Calculated properties

## transition state for Cl penetration into the Si-terminated IrSi(011) surface, b<a<c, 1.3 Cl/nm², connecting the ground-state surface site and the ground-state site at depth ≤ 2.15 Å
rev-vdW-DF2 results
remark: a whole plane shifted sideways, so it may depend on the slab's size; the saddle leads to a state with a displaced host atom
height h of Cl above the top atoms of the bare surface: -1.91 Å
nearest-neighbor Cl–Si distance: 2.24 Å
nearest-neighbor Cl–Ir distance: 2.33 Å
Bader charge on Cl: -0.61 e

## Cl adatom on the mixed Co/Si-terminated CoSi2(110) surface, 1.2 Cl/nm², most stable site
rev-vdW-DF2 results
height h of Cl above the top atoms of the bare surface: 1.83 Å
nearest-neighbor Cl–Si distance: 2.22 Å
nearest-neighbor Cl–Co distance: 2.38 Å
Bader charge on Cl: -0.64 e

## Ni/Si-terminated NiSi(111) with Cl at the transition state for inward diffusion, axes b < a < c, 1.3 Cl atoms/nm², between its most stable site on the surface and that 2.15 to 4.3 Å deep
rev-vdW-DF2 results
remark: a whole plane shifted sideways, so it may depend on the slab's size; the saddle leads to a state with a displaced host atom
height h of Cl above the top atoms of the bare surface: -2.28 Å
nearest-neighbor Cl–Si distance: 2.35 Å
Bader charge on Cl: -0.66 e